the strontium lanthanum germanide SrLa4Ge3 (P-6c2) was studied in r²SCAN, where its atomic volume equals 31 Å^3/atom. magnesium tetraphosphide (P4_12_12) was studied in r²SCAN, where its optical dielectric constant calculated with r2SCAN equals 9.15. the Ta-V-Ru compound Ta2VRu3 (P2/m) was studied in PBE, where its max. atomic moment equals 1.00 μ_B, its saturation magnetization equals 0.16 T, its absolute DOS spin polarization at EF equals 9 % and its lowest energy among non-FM spin configurations, referenced to FM equals 0.6 meV per magnetic atom. copper chromium disulfide (R3m) was studied in r²SCAN, where its theoretical density equals 4.57 g/cm3, its decomposition energy ΔEd (compound minus competing phases) equals 10 meV/atom and its energy of cohesion equals 4.09 eV atom⁻¹. the rubidium lithium fluoride RbLi4F5 (F-43m) was studied in HSE06, where its formation energy per atom equals -2.8 eV atom⁻¹. Tl3VS4 (I-43m) was studied in PBE, where its formation energy per atom equals -0.6 eV atom⁻¹. the lithium chromium nitride Li2CrN2 (P4_2/nmc) was studied in r²SCAN (remark: the magnetic order is undecided), where its max. atomic moment equals 1.73 μ_B, its saturation magnetization equals 0.50 T, its absolute DOS spin polarization at EF equals 100 % and its lowest energy among non-FM spin configurations, referenced to FM equals 1 meV per magnetic atom. Within HSE06, the cesium silver tantalum sulfide CsAg2TaS4 (Ama2) is found to have a calculated band gap Eg of 3.1 eV. Within r²SCAN, NaCuSe2 (Pnnm) is found to have a formation energy per atom of -0.6 eV atom⁻¹. NaBPO4F (Cc) was studied in r²SCAN, where its theoretical density equals 2.57 g/cm3, its decomposition energy ΔEd (compound minus competing phases) equals 7 meV/atom and its energy of cohesion equals 5.46 eV atom⁻¹. the scandium gallium nitride ScGaN2 (P3m1) was studied in PBE, where its formation energy per atom equals -1.0 eV atom⁻¹. C4 O2 S4 (P2_1/c) was studied in HSE06+D3, where its calculated minimum direct band gap equals 2.35 eV and its theoretical density equals 2.10 g/cm3. ferric vanadate (F-43m) was studied in HSE06, where its magnetization M equals 0.0 μB per atom. Within r²SCAN+U, the barium cobalt fluoride BaCoF4 (Cmc2_1) is found to have a max. atomic moment of 2.61 μ_B, a saturation magnetization of 0.00 T and a lowest energy among non-FM spin configurations, referenced to FM of -21 meV per magnetic atom. In the lab, BaCoF4 (Cmc21) shows an ordered moment of 3.4 μB (for Co, 4.7 K). Within r²SCAN, the technetium cobalt boride Tc2CoB2 (Immm) (remark: the magnetic order is undecided) is found to have a max. atomic moment of 0.11 μ_B, a saturation magnetization of 0.03 T, an absolute DOS spin polarization at EF of 4 % and a lowest energy among non-FM spin configurations, referenced to FM of 0.0 meV per magnetic atom. the cesium zinc gallium phosphide Cs2Zn3GaP4 (C222) was studied in r²SCAN, where its formation energy per atom equals -0.5 eV atom⁻¹.